compound  symmetry  case  functional  remark  ideal tensile strength (first maximum of the true stress) [GPa]
K1 O3 Ta1  Pm-3m, cubic  cubic perovskite structure, in tension along [110], other stresses relaxed  RPBE  the same calculation in r2SCAN missed its lab check; in r2SCAN an instability sets in before the peak  50.9